crystal	symmetry	case	method	remark	result
Zr5Sn3Se	P63/mcm	r2SCAN structure	LAK + Boltzmann transport with a constant mean free path	not checked against measurements	transverse ordinary magnetoresistance Δρ/ρ0 (three-axis mean, B × mean free path = 100 T·nm) 2.8 %; transverse ordinary magnetoresistance Δρ/ρ0 (three-axis mean, B × mean free path = 1000 T·nm) 74 %; orbital LMR at B × MFP = 100 T nm (mean of three axes) 1.2 %; orbital LMR at B × MFP = 1000 T nm (mean of three axes) 28 %
gaseous GeCl(OH)3	-	-	PBE0-D3(BJ)	-	dipole moment 1.04 D; energy of the highest occupied molecular orbital -9.38 eV; calculated HOMO/LUMO gap, ΔEH-L 8.26 eV; ZPE 111.8 kJ/mol; S° at T = 298 K 369 J/(mol K); strongest IR band position (harmonic) 943 cm-1
the aqueous equilibrium [Ge(OH)5]⁻ + C3H4O4 ⇌ [Ge(C3H2O4)(OH)3(H2O)]⁻ + H2O	-	ligand, in any protonation state: malonate	ωB97M-V/C-PCM//B3LYP-D4 with no outer waters	not checked against measurements, and ωB97M-V/SMD's mean absolute error on binding constants is 8.1 log units	log10 equilibrium constant (25 °C) 6.8
subsurface interstitial O under the Ni-terminated δ-Ni2Si(100) surface	-	axes b < a < c, the most weakly bound atom of an adsorbed layer of 5.7 O atoms/nm² (3 per cell), with the others left on the surface, most stable site up to 2.15 Å deep	RPBE on rescaled rev-vdW-DF2 geometries	the same calculation in rev-vdW-DF2 missed its lab check on pure metals; reference state: metastable, as a structure with a displaced host atom lies lower	energy relative to the adsorbed state O* 1.43 eV
bare CoSi2(111), ending in a Si-Co-Si trilayer	-	C atom (bonded to 3 H and N; one of 2 alike) of intact adsorbed SiMe3(NMe2), coverage 0.91 per nm²	r2SCAN ΔSCF on r2SCAN+rVV10 geometries	not checked against measurements	C 1s BE shift from C attached to 3 H and one N in TMSDMA vapor, after addition of the adsorbate-free substrate's work function -0.28 eV; initial-state contribution to the C 1s core-level shift relative to C bonded to 3 H and N in gas-phase SiMe3(NMe2), with the work function of the adsorbate-free surface added 1.90 eV; electronic relaxation component of the C 1s core-electron binding energy (CEBE) shift from C coordinated by 3 H and one N in gas-phase N,N-dimethyltrimethylsilylamine, corrected by adding the adsorbate-free substrate's work function -2.18 eV
tetragonal Sc3MgRu2	P4/mmm, #123	single-crystalline, (101) top surface, I ∥ [010], specularity parameter p = 0 at all surfaces	r2SCAN + a Boltzmann size-effect model	not checked against measurements; its bulk resistivity comes from a calculation that missed its lab check	square-wire resistivity at 295 K and 5 nm linewidth 28.6 μΩ-cm; square-wire resistivity at 295 K and 10 nm linewidth 20.8 μΩ-cm; square-wire resistivity at 295 K and 20 nm linewidth 16.7 μΩ-cm
a-In–Ga–Zn–O with cation ratio In:Ga:Zn = 4:2:3	-	Zn atom (bonded to 4 O; 3.49 Å from the defect) at interstitial H (charge +1; as a hydroxyl; nearest metals Ga at 2.4 Å, In at 2.7 Å, Ga at 2.8 Å, In at 2.8 Å and In at 2.8 Å)	LAK on r2SCAN geometries	such values missed their lab check; a learned potential made the glass	electric quadrupole interaction constant C_Q(⁶⁷Zn) 24.6 MHz
the reaction CHC(O)O* + O* → CC(O)O* + OH* on Ru(10-15)	-	-	harmonic transition-state theory on optB88-vdW//rev-vdW-DF2	the same calculation in rev-vdW-DF2 missed its lab check on barriers	common logarithm of the rate constant of the forward reaction in s⁻¹ per site, at 200 °C and unit coverages -3.7; common logarithm of the rate constant of the forward reaction in s⁻¹ per site, at 300 °C and unit coverages -0.7; common logarithm of the rate constant of the forward reaction in s⁻¹ per site, at 400 °C and unit coverages 1.4; log10 kb (s⁻¹ per site, unit coverages) at 300 °C -3.0
HfRuP	P-62m	(0001) top surface, current in that plane and perpendicular to [11-20], single crystal with fully diffuse surfaces	PBEsol + a Boltzmann size-effect model	not checked against measurements; its bulk resistivity comes from a calculation that missed its lab check; the lattice has imaginary phonons at 295 K in one or more functionals; the mean free path is too short for Boltzmann transport to be reliable	ρ_film (5 nm, 295 K) 476 μΩ-cm; ρ_film (10 nm, 295 K) 448 μΩ-cm; ρ_film (20 nm, 295 K) 436 μΩ-cm
amorphous Ga2O3	-	Ga atom (with a share of the trapped electrons; neighbours O at 1.87 and 1.91 Å; H at 1.66 Å; nearest metal Ga at 2.41 Å; 1.66 Å from the defect) at an O vacancy holding one H (charge -1; as H on metal; the missing O was bonded to 4 Ga; nearest metals Ga at 1.9 Å, Ga at 2.1 Å, Ga at 2.2 Å, Ga at 2.3 Å and Ga at 3.2 Å)	r2SCAN	not checked against measurements; a learned potential made the glass; metals trap two of the electrons, and in HSE06 such forms are almost never as stable as charge +1; without the cell's charged background, about 0.2 eV higher per unit of positive charge; with the core hole its sign may differ	Ga 1s binding energy shift in the initial-state approximation, relative to the Ga mean in the pristine film 0.07 eV; Ga 1s binding energy shift in the initial-state approximation, relative to the same atom without the defect 0.15 eV
α-GaN	-	Co_Ga center, charge 0, spin 2, about Cs symmetry, nucleus: Ga with 4 N at 1.94 to 1.95 Å, 3.18 Å from the atom with the most spin, mean of 2 alike, the higher in isotropic coupling's size of 2 such	HSE06	-	⁶⁹Ga nuclear quadrupole coupling eQV_zz/h -2.30 MHz; EFG asymmetry parameter η 0.88; Voronoi atomic spin population ρ 0.009 electrons; Ns↑ − Ns↓ in the atom's PAW sphere 0.002 electrons; p-orbital spin population in the atom's PAW sphere 0.005 electrons; d-projected spin magnetization within the atom's PAW sphere 0.005 electrons
wurtzite ZnO	P63mc	Ag on Zn's site, charge 0, spin 1/2, about C3v symmetry, nucleus: Zn with 4 O at 1.94 to 1.98 Å, 3.3 Å from the atom with the most spin, mean of 6 alike	PBEsol on HSE06 geometries	-	CQ(⁶⁷Zn) -5.46 MHz; Voronoi atomic spin population ρ 0.002 electrons